Calculated properties

Mn2Co5Ni [Cmmm], substitutional copper on the manganese site, 1 in 8 / DFT (PBEsol) (remark: doubtful) / a-axis length 6.938 Å / b 6.923 Å / lattice parameter c 3.459 Å / average distance from the dopant site to its 12 nearest neighbors 2.465 Å / volume change per atom 1.453 %
La2RhBi4 [P-4m2], substitutional lead on the bismuth site (site 2 of 3), 1 in 16 / DFT (r2SCAN) / a-axis length 4.647 Å / lattice parameter c 9.932 Å / average distance from the dopant site to its 8 nearest neighbors 3.430 Å / volume change per atom -0.086 %
NiAg3Cu2Al8 [Pm] / DFT (PBEsol) (remark: doubtful: the k-mesh, or the interpolation on it, may be too coarse) / a-axis length 4.982 Å / b 2.841 Å
GaAl6As7 [R3], Se substituting for As (site 1 of 3), 1 in 28 / DFT (r2SCAN) / a-axis length 10.63 Å / lattice parameter c 9.819 Å / average distance from the dopant site to its 4 nearest neighbors 2.559 Å / volume change per atom -0.101 %